DFT results

| Crystal | Space group | System | Functional | Remark | A_iso(¹⁷⁷Hf) [MHz] | ¹⁷⁷Hf anisotropic hyperfine parameter b (A∥ = a + 2b) [MHz] |
|---|---|---|---|---|---|---|
| monoclinic HfO2 | P21/c | interstitial Ru, charge +2, spin 1, about Ci symmetry, nucleus: Hf with 7 O at 2.03 to 2.23 Å, 3.8 Å from the atom with the most spin, mean of 2 alike | HSE06 | hardly checked against measurements for such a metal; the ground state is unsure; the isotropic part lacks core polarization | 3.80 | 0.41 |
| HfSiO4 | I41/amd | Si on Hf's site, charge -1, spin 1/2, about C1 symmetry, nucleus: Hf with 8 O at 2.07 to 2.27 Å, 6.85 Å from the atom with the most spin | PBEsol on HSE06 geometries | the isotropic part lacks core polarization | 3.35 | 0.17 |
| HfZrO4 | Pc | substitutional Cu on the Hf site (Cu_Hf), polar orthorhombic phase, Hf and Zr in alternate (001) planes, charge +2, spin 3/2, about C1 symmetry, nucleus: Hf with 7 O at 2.04 to 2.21 Å, 3.64 Å from the atom with the most spin | PBEsol on HSE06 geometries | hardly checked against measurements for such a metal; a lower, rearranged state exists; the isotropic part lacks core polarization | -7.38 | 0.10 |